When a Ta-on-Ti substitution in Ti4Ir7Si6 in Im-3m, No. 229 (substituted fraction x = 1/8) is calculated with optPBE-vdW, the density of states within about 0.4 eV of the Fermi level is 0.796 states/eV per atom.